Computed values

When PbZn3Se4 (space group R3m) is calculated with HSE06 hybrid DFT, the theoretical min. direct gap is 1.890 eV.